First-principles data

Calculations on polar orthorhombic HfO<sub>2</sub> (space group Pca2_1) with 3.12% of the cations replaced by Sc and 1.56% of the anions replaced by F (fully relaxed, one Hf<sub>31</sub>ScO<sub>63</sub>F SQS, lowest unconstrained polarization switching pathway found for 32 f.u.) with r²SCAN+rVV10 yield a volume per cation site at the transition state of 32.86 Å³ and a calculated energy gap (at the transition state) of 5.0 eV.
With r²SCAN+rVV10, we obtain for Lu-doped wurtzite AlN with Lu on 33.3% of cation sites ((0001) film, 0% epitaxial strain, one Al<sub>32</sub>Lu<sub>16</sub>N<sub>48</sub> SQS supercell) a cell volume per cation of 24.26 Å³, a lattice constant ratio (c/a) of 1.543, an average internal cell parameter u, in units of c of 0.3923 and an average biaxial film stress σ<sub>f</sub> (compressive negative) of 0.1 GPa.